Simulation summary

TaNbCN in P4/mmm, (100) plane strained biaxially by +2.4% / LAK / calculated band gap 0.00 eV
ordered AgGa0.5Al0.5S2 in Aem2 / r²SCAN (remark: doubtful: it includes the strain energy of another functional's geometry) / energy relative to the I-4 order 67.33 meV/atom
Ta2N in P-31m, uniaxially strained by +2.4% along [0001] / GGA-PBE / lattice constant a 5.276 Å / lattice constant c 5.080 Å / density 15.29 g/cm³ / mean distance to the nearest neighbour 2.165 Å / shortest distance from Ta to its first shell of neighbours 2.161 Å / longest distance from Ta to its first shell of neighbours 2.178 Å; vs measured: unstrained Ta2N (hexagonal, P63/mmc): density 15600 kg/m³; unstrained Ta2N (trigonal, P-31m): a = 5.255, c = 4.919 Å
CaGaGeH in P3m1 / r²SCAN / lowest optical phonon at the zone centre (negative if imaginary) 143.1 cm⁻¹
AlGa2PAs2 in Imm2 / GFN1-xTB (tight binding) (remark: without LO-TO splitting) / top optical phonon 379 cm-1
SiSn in Imm2, -1.2% biaxial strain in the (001) plane / GFN1-xTB (tight binding) / energy relative to the unstrained cell 2.005 meV/atom / mean in-plane stress, positive in tension -0.992 GPa
Sn3Si4C5Ge2 in Cm, at 4.5 GPa / GGA-PBE / volume 14.9 Å³/atom
Mn2PI in Cm / GGA-PBE / calculated smallest direct gap 0.639 eV